Calculated properties

TASK gives H interstitial defect in the vicinity of the monoclinic ZrO$_2$(001)/a-SiO$_2$ interface (on the a-SiO$_2$ side, 6.3 Å from interface 1, bonds: 1 O at charge +1, 1 Si at charge -1) (remark: one site in one model; a metastable level in HSE06; the same calculation in HSE06 missed its lab check) a thermodynamic transition level ε(+1/0) referenced to the valence band maximum of monoclinic ZrO$_2$ of 4.00 eV.